Ba5Bi2O2 (P4/mmm), As substituting for Bi (12-fold site), 1 in 8
functional: GGA-PBEsol
substitutional energy: 0.2 eV

tetragonal AuBi$_2$Y (P4/mmm), Pb$_{Bi}$ defect, 1 in every 16 substituted
functional: BEEF-vdW
remark: doubtful: it includes the strain energy of another functional's geometry
substitutional energy: 0.1 eV

tetragonal GeSi$_7$ (P$\bar{4}$m2), Co$_{Si}$ defect (site 3 of 4), 1 in every 28 substituted
functional: GGA-PBEsol
substitutional energy: 1.5 eV

BaYSe2F (P4/mmm), In substituting for Y, 1 in 8
functional: HSE
substitutional energy: 4.9 eV

monoclinic Ge$_3$S$_2$Se (P2$_1$/m), Cl$_{S}$ defect (site 2 of 2), 1 in every 8 substituted
functional: optB88-vdW
remark: doubtful: it relaxed to a cell whose proportions differ from the given one's by over 8%
substitutional energy: 0.2 eV

rhombohedral NiPtSi$_2$Ti$_2$ (R3m), Y$_{Ti}$ defect (10-fold site), 1 in every 8 substituted
functional: SG4
remark: doubtful: it includes the strain energy of another functional's geometry
substitutional energy: 0.9 eV

tetragonal AgAl$_8$Ti$_2$W (P4mm), Cd$_{Al}$ defect (next to 8 Al and 4 W), 1 in every 16 substituted
functional: MS2
remark: doubtful: it includes the strain energy of another functional's geometry
substitutional energy: 0.8 eV

stannite Cu2HgGeS4 (I-42m), Cd substituting for Cu, 1 in 8
functional: PBEsol+D3(BJ)
remark: doubtful: it includes the strain energy of another functional's geometry
substitutional energy: 0.5 eV

MgVO3 (Cmcm), Ga substituting for Mg, 1 in 6
functional: r2SCAN+D3(BJ)-ATM
substitutional energy: 3.7 eV

orthorhombic La$_5$Ni$_2$Sb (Fmmm), Si$_{Sb}$ defect, 1 in every 4 substituted
functional: PET-OMat-S (machine-learned potential)
substitutional energy: 1.0 eV

CsMo3S3 (P63/m), Ru substituting for Mo, 1 in 12
functional: SOGGA
substitutional energy: 1.5 eV

face-centered cubic Ni, Ta$_{Ni}$ defect, 1 in every 27 substituted
functional: PET-OMat-S (machine-learned potential)
substitutional energy: -1.1 eV

Ti3Zn3N (Fd-3m), Mo substituting for Ti, 1 in 12
functional: r²SCAN
substitutional energy: 0.9 eV

La2IrAu3Al4 (C222), Ag substituting for Au (4-fold site), 1 in 9
functional: r²SCAN
substitutional energy: 0.9 eV

orthorhombic Cu$_4$PdSb$_3$Sr$_2$ (C222), Bi$_{Sb}$ defect (4-fold site), 1 in every 9 substituted
functional: r2SCAN+SOC
remark: doubtful: it includes the strain energy of another functional's geometry
substitutional energy: 0.7 eV

ScPd2Cu (P4/mmm), Zn substituting for Cu, 1 in 8
functional: SevenNet-l3i5 (machine-learned potential)
substitutional energy: -0.4 eV

famatinite Cu$_3$S$_4$Sb, Mn$_{Sb}$ defect, 1 in every 4 substituted
functional: optB88-vdW
remark: doubtful: it includes the strain energy of another functional's geometry
substitutional energy: -1.0 eV

trigonal InSr$_2$ (P31m), Ag$_{In}$ defect (6-fold site), 1 in every 9 substituted
functional: OFR2
remark: doubtful: it includes the strain energy of another functional's geometry
substitutional energy: 0.7 eV

SrPtCu4 (P-6m2), Ni substituting for Cu (6-fold site), 1 in 24
functional: SevenNet-0 (machine-learned potential)
substitutional energy: 0.1 eV

Rh2O3(II)-type Al$_2$O$_3$, Zr$_{Al}$ defect, 1 in every 16 substituted
functional: HSE
remark: doubtful: it includes the strain energy of another functional's geometry
substitutional energy: 2.0 eV

orthorhombic AsFeTa (Pnma), Sc$_{Ta}$ defect, 1 in every 8 substituted
functional: HSE
substitutional energy: -1.3 eV

rhombohedral As$_2$Ga$_5$N$_2$Sb (R3m), Ge$_{As}$ defect (site 1 of 2), 1 in every 8 substituted
functional: PET-OMat-S (machine-learned potential)
substitutional energy: 0.9 eV

monoclinic Hf$_3$NiSi$_3$ (C2/m), Fe$_{Ni}$ defect, 1 in every 6 substituted
functional: GGA-PBEsol
substitutional energy: 0.5 eV

Zr3S3Se2Te (P3m1), Sb substituting for Zr (next to 6 S), 1 in 12
functional: PET-MAD-S 1.6 (machine-learned potential)
remark: doubtful: it includes the strain energy of another functional's geometry
substitutional energy: 4.9 eV